Simulation summary

With DFT (r2SCAN), we obtain for a Zn atom (bonded to 4 O; 3.17 Å from the defect) at an O vacancy (charge +2; the missing O was bonded to 2 In and 2 Zn; nearest metals In at 1.6 Å, Zn at 2.8 Å, In at 2.8 Å, Zn at 3.2 Å and Zn at 3.2 Å) in amorphous In-Zn oxide (In:Zn = 1:3) (remark: such values missed their lab check; a learned potential made the glass; includes a lasting rearrangement of the glass) a ⁶⁷Zn quadrupole coupling C_Q (eQV_zz/h) of 28.4 MHz and a quadrupole asymmetry parameter η of 0.54. Calculations on the gas-phase dissociative ionization e⁻ + FeOCl2 → FeOCl⁺ + Cl + 2 e⁻ with PBE0-D3(BJ)//ωB97X-D3(BJ) (remark: not checked against measurements) yield a thermochemical threshold at 0 K of 12.69 eV. With r²SCAN+rVV10, we obtain for the reaction BuSH → SBu* + H* (by S-H scission; BuSH = butanethiol) on amorphous WO3 with 4.1 OH/nm² (model of the native oxide on W) (1.46 nm² cell) (remark: one patch of a glass that a learned potential made) a H-O distance of the bond formed in the reaction, in the product geometry of 0.97 Å and a S-W distance of the bond formed in the reaction, in the product geometry of 2.32 Å. Calculations on a vacancy–vacancy defect pair (V_{Ga}–V_{P}) in zinc-blende gallium phosphide (F-43m) (charge +2, spin 1, about Cs symmetry, nucleus: Ga with 4 P at 2.35 to 2.37 Å, 2.35 Å from the atom with the most spin) with r²SCAN on HSE06 geometries yield an integrated spin magnetization in the atom's Voronoi volume of 0.004 electrons.